Within r2SCAN+D3(BJ), C16H11BrO [P1] (remark: doubtful) is found to have an electron effective mass m* of 5.40 m_0.
Within DFT-r2SCAN, Al4P3Bi [I-42m] is found to have an electron effective mass m* of 0.25 m_0.
Within DFT (LDA), Cs2TaOI5 [I4mm] is found to have an electron effective mass m* of 0.57 m_0.
KMgBiCl6 [P312] (at 3 GPa) was studied in BLYP, where its electron effective mass m* equals 1.28 m_0.
Al2SSe2 [I41md] (-1.2% uniaxial strain along [110]) was studied in DFT-PBEsol, where its electron effective mass m* equals 0.38 m_0.
Within HSE06+D3, C4H4O2 [P2_1, No. 4] (under 2 GPa pressure) is found to have an electron effective mass m* of 1.54 m_0.
PbCd4S3Se2 [Imm2, No. 44] was studied in DFT-HSE06, where its electron effective mass m* equals 0.23 m_0.
Within r2SCAN+D3(BJ)-ATM, Ca6SO2Br6 [P-31m, No. 162] (using the Ca6SO2Cl6 cell parameters) is found to have an electron effective mass m* of 0.69 m_0.
Within r2SCAN+D3(BJ), C9H8ClNO3 [P-1] is found to have an electron effective mass m* of 3.59 m_0.
Within DFT-PBEsol, Y2CuAgSe4 [Pm] (-2.4% biaxial strain in the (001) plane) (remark: doubtful) is found to have an electron effective mass m* of 0.63 m_0.
C22H15Cl2O6P [P1, No. 1] was studied in PBEsol+D3(BJ) (remark: doubtful), where its electron effective mass m* equals 5.19 m_0.
Cs2Rb2HgSb2 [R-3m, No. 166] was studied in DFT-PBEsol, where its electron effective mass m* equals 0.27 m_0.
Rb2KNaCu2As2 [Pm, No. 6] was studied in DFT-r2SCAN, where its electron effective mass m* equals 0.33 m_0.
HfSiO4 [I41/amd] (-0.5% uniaxial strain along [001]) was studied in AM05 (remark: doubtful), where its electron effective mass m* equals 2.98 m_0.
BeZn3Cd6S2Te8 [P1, No. 1] was studied in DFT-r2SCAN, where its electron effective mass m* equals 0.12 m_0.
Within DFT (LDA), AgH4WNTe4 [I-4, No. 82] is found to have an electron effective mass m* of 2.39 m_0.
Within HSE12, C26H12Se8 [P-1, No. 2] is found to have an electron effective mass m* of 2.83 m_0.
LaGeTe3 [P-31m, No. 162] was studied in MGGAC, where its electron effective mass m* equals 0.50 m_0.
Within MVS, CdTe [P4_2/mnm, No. 136] is found to have an electron effective mass m* of 0.18 m_0. As measured, CdTe (zincblende, F-43m) has an electron mass of 0.1 m_e (300 K).
PbSiCl6 [Fm-3m, No. 225] was studied in PBEsol+D3, where its electron effective mass m* equals 0.34 m_0.
Within DFT-r2SCAN, RbCdCO3H [P-6m2, No. 187] is found to have an electron effective mass m* of 0.36 m_0.
Within mTASK, Rb2NiH4 [I4/mmm, No. 139] (remark: doubtful) is found to have an electron effective mass m* of 1.92 m_0.
Within DFT (LDA), BiGaTeO6 [P312, No. 149] (remark: doubtful) is found to have an electron effective mass m* of 0.51 m_0.
Within DFT-r2SCAN, SrLaAsSe [C2] is found to have an electron effective mass m* of 0.35 m_0.
CsInSe [P4/nmm, No. 129] was studied in DFT-HSE06, where its electron effective mass m* equals 0.45 m_0.
Within SCAN, KGaPbS4 [I-4, No. 82] (using the KGaSnS4 cell parameters) (remark: doubtful) is found to have an electron effective mass m* of 0.72 m_0.
TlPbBr3 [Pnma, No. 62] was studied in DFT-PBEsol, where its electron effective mass m* equals 0.37 m_0.
Within DFT-PBEsol, SrNb2O6 [Pmma] is found to have an electron effective mass m* of 0.68 m_0.
Ga2SiSe [Aem2, No. 39] was studied in MS2 (remark: doubtful), where its electron effective mass m* equals 0.11 m_0.
C4H9PO4S [Pc] was studied in DFT (LDA), where its electron effective mass m* equals 3.33 m_0.
Within GLLB-SC, CaMgPF [P4/nmm] is found to have an electron effective mass m* of 0.44 m_0.
Within DFT-PBEsol, Mg2LaBiO6 [R3] is found to have an electron effective mass m* of 0.47 m_0.